DFT results

r2SCAN gives a neutral nitrogen monovacancy in Zr$_8$N$_7$ (zirconium nitride) (C2/m, monoclinic) a change of the net moment by a vacancy of 0.00 μB.
r2SCAN predicts that Ba7Sr5Mo4N16 (P21) has a bulk modulus of 60 GPa.
r2SCAN predicts that the (111) surface of Zr3InN (Pm-3m) has a surface energy of 1.68 J/m².
r2SCAN gives FePd7 (Fm-3m) a formation energy of -0.07 eV per atom.
r2SCAN predicts that NbVC$_2$ (niobium vanadium carbide) (R$\bar{3}$m, rhombohedral) (remark: the magnetic order is undecided) has a largest atomic moment of 0.32 μB, a magnetisation of 0.00 T, a size of the spin polarisation at Fermi level of 0.00 % and a lead of parallel spins over the best other order of -1 meV per magnetic atom.
the study of doping limits (r2SCAN+rVV10, against HSE06's band edges) predicts that GeAs4Se8 (F-43m) has a n-type doping limit below the conduction-band bottom of 0.15 eV, a p-type doping limit above the valence-band top of -0.02 eV and a lower doping limit of -0.02 eV.
r2SCAN gives a (110)-oriented surface of Pr$_2$InGe$_2$ (praseodymium indium germanide) (P4/mbm, tetragonal) a work function of 3.35 eV.
r2SCAN predicts that Bi$_3$ScO$_6$ (bismuth scandium oxide) (Iba2, orthorhombic) has a magnetic moment of 0.00 μB per atom.
r2SCAN predicts that Cr1 Cu16 Fe8 Se32 Si7 (C2, monoclinic) (remark: the magnetic order is undecided) has a largest atomic moment of 3.31 μB, a magnetisation of 0.00 T and a lead of parallel spins over the best other order of -6.5 meV per magnetic atom.
r2SCAN predicts that CaNb$_8$O$_{14}$ (calcium niobium oxide) (Pbam, orthorhombic) has a formation energy of -2.74 eV per atom.
r2SCAN+rVV10 gives As1 Be1 Ca2 P1 (Cmc2$_1$, orthorhombic) a density of 2.98 g/cm³, an energy above competing phases of 43 meV/atom and a cohesive energy of 4.09 eV/atom.
r2SCAN predicts that interstitial He in ScHf5N4 (C2/m) has a binding energy of one added He atom of -2.88 eV, a volume that one added He atom takes up of 4.5 Å³ and a change of the cell's net moment with one He atom added of 0.00 μB.
G0W0 with spin-orbit coupling predicts that Ba1 Ge4 Rh2 S6 (Pbca, orthorhombic) has a theoretical band gap of 2.11 eV.
r2SCAN+rVV10 gives a neutral oxygen monovacancy in Ag1 F4 Li1 O4 V2 (P2/c, monoclinic) a change of the net moment by a vacancy of 2 μB.
r2SCAN+U gives Mn1 O6 Si2 Zn1 (P2$_1$/c, monoclinic) a shear modulus of 52 GPa and a Young's modulus of 132 GPa.
r2SCAN+rVV10 gives Ag$_2$AuBr$_6$ (silver gold bromide) (P$\bar{1}$, triclinic) a volume of 29.4 Å³ per atom.
r2SCAN+rVV10 gives Be2 P4 Si1 Sn1 (I$\bar{4}$, tetragonal) a formation energy of -0.36 eV per atom.
RPBE predicts that a (0001)-oriented surface of Co-Ir compound Co$_2$Ir$_3$ (R$\bar{3}$m, rhombohedral) (slab: large) has an adsorption energy of H by RPBE of -0.202 eV.
In experiments on Bi2Te3 (R-3m), the static permittivity is 360 (in the basal plane, 298 K, from oscillator fit, free-carrier term separated, infrared reflectance). r2SCAN+D4 predicts that α-bismuth telluride has a static dielectric constant of 73.4.
r2SCANh predicts that Ga16Al16As31N (Fmm2) has a theoretical band gap of 1.48 eV.
r2SCAN+rVV10 predicts that AgZn2AlTe4 (I-4) has a volume of 29.2 Å³ per atom.
r2SCAN+rVV10 predicts that MgCd$_7$Te$_8$ (magnesium cadmium telluride) (F$\bar{4}$3m, cubic) has a density of 5.52 g/cm³, an energy above competing phases of 1 meV/atom and a cohesive energy of 2.53 eV/atom.
B3LYP predicts that MgZn$_2$As$_2$ (magnesium zinc arsenide) (P$\bar{3}$m1, trigonal) has a volume of 20.1 Å³ per atom.
r2SCAN predicts that CuNi2O4 (I41/amd) has a largest atomic moment of 0.80 μB, a magnetisation of 0.17 T and a size of the spin polarisation at Fermi level of 100 %.
r2SCAN+rVV10 gives Pd$_{20}$Sb$_7$ (palladium antimonide) (R$\bar{3}$, rhombohedral) a shear modulus of 33 GPa and a Young's modulus of 92 GPa.
As measured, BaTa2O6 (orthorhombic) has a band gap of 4.1 eV. HSE06 predicts that BaTa2O6 (P-31m) has a theoretical band gap of 5.97 eV.
derived from HSE06, and from the study of doping limits (r2SCAN+rVV10, against HSE06's band edges) gives S1 Se3 Zn4 (I$\bar{4}$2m, tetragonal) a span between the two doping limits of 3.12 eV.
r2SCAN gives the (001) surface of KAsO3 (P-1) a surface energy of 0.14 J/m².
r2SCAN predicts that the Ca-Ni-Hg compound CaNi$_2$Hg (Pmma, orthorhombic) has a bulk modulus of 78 GPa.
r2SCAN gives the Gd-Au-In compound GdAuIn (P$\bar{6}$2m, hexagonal) a largest atomic moment of 7.13 μB, a magnetisation of 0.00 T, a size of the spin polarisation at Fermi level of 0.00 % and a lead of parallel spins over the best other order of -6 meV per magnetic atom.
r2SCAN gives Sr$_2$Rh$_3$As$_3$ (strontium rhodium arsenide) (Immm, orthorhombic) a formation energy of -0.89 eV per atom.
HSE06 gives Be2PH (Pm) a theoretical least direct gap of 3.08 eV, a density of 1.89 g/cm³ and an energy above competing phases of 11 meV/atom.